r2SCAN+rVV10 run on I4/mmm ZrAl3(101) on R3m InGaZnO4(11-20) finished: closest atomic contact across the interface = 1.78 angstrom, interfacial dipole = 0.665 eV
r2SCAN+rVV10 run on tetragonal Pd₄Se(100) on a cubic LaAlO₃(110) substrate finished: closest atomic contact across the interface = 2.11 angstrom, interfacial dipole = 0.704 eV
r2SCAN+rVV10 run on I41md NbP(103) on R-3c ScBO3(10-14) finished: closest atomic contact across the interface = 2.20 angstrom, interfacial dipole = 0.520 eV
r2SCAN+rVV10 run on tetragonal Sr₄As₂O(001) on a rhombohedral Ga₃PO₇(112̄0) substrate finished: closest atomic contact across the interface = 2.36 angstrom
r2SCAN+rVV10 run on monoclinic Ni₃Sn₄(001) on an orthorhombic Sb₂Se₃(100) substrate finished: closest atomic contact across the interface = 2.26 angstrom, interfacial dipole = 0.135 eV
r2SCAN+rVV10 run on cubic Ag(100) on a hexagonal LaSeF(101̄0) substrate finished: closest atomic contact across the interface = 2.52 angstrom, interfacial dipole = 0.555 eV
r2SCAN+rVV10 run on hexagonal ThNi₂(101̄0) on a tetragonal GeO₂(100) substrate finished: closest atomic contact across the interface = 1.88 angstrom, interfacial dipole = -1.46 eV
r2SCAN+rVV10 run on cubic YAg(100) on an orthorhombic Gd₃GaO₆(110) substrate finished: closest atomic contact across the interface = 2.20 angstrom, interfacial dipole = 1.38 eV